Calculated properties

alpha-silicon nitride, +1.6% uniaxial strain along [11-20]
functional: PBE
average electron effective mass: 0.72 m_0
expt.: Si3N4 (amorphous): electron mass = 0.5 m_e (film, approximate value)

potassium germanium iodide [R3m], on the lattice of TlGeI3
functional: mBJ
directional harmonic mean hole mass ⟨1/m_h*⟩⁻¹: 0.201 m_0